Task: estimate the r2SCAN with HSE06's shift result for Te$_{36}$As$_{32}$Ge$_{32}$ glass (remark: a learned potential made the glass).
Answer: refractive index at 1550 nm 4.581

Q: What does r2SCAN with HSE06's shift give for Te$_{37}$As$_{22}$Sb$_{21}$Ge$_{20}$ glass (remark: a learned potential made the glass)?
A: The refractive index at 1550 nm is 4.805.

Task: estimate the r2SCAN with HSE06's shift result for S$_{76}$Se$_{19}$As$_{5}$ glass (remark: a learned potential made the glass).
Answer: refractive index at 1550 nm 2.156

Task: estimate the r2SCAN with HSE06's shift result for amorphous As32Ge30Te38 (remark: a learned potential made the glass).
Answer: refractive index at 1550 nm 4.574

Q: What does r2SCAN with HSE06's shift give for Ge$_{32}$Sb$_{30}$Se$_{19}$Te$_{19}$ glass (remark: a learned potential made the glass)?
A: The refractive index at 1550 nm is 4.751.

Q: What does r2SCAN with HSE06's shift give for Te$_{68}$Si$_{25}$Sb$_{7}$ glass (remark: a learned potential made the glass)?
A: The refractive index at 1550 nm is 3.341.

Task: estimate the r2SCAN with HSE06's shift result for S$_{61}$Se$_{26}$Ge$_{13}$ glass (remark: a learned potential made the glass).
Answer: refractive index at 1550 nm 2.169

Task: estimate the r2SCAN with HSE06's shift result for Ge$_{40}$S$_{34}$Se$_{26}$ glass (remark: a learned potential made the glass).
Answer: refractive index at 1550 nm 2.599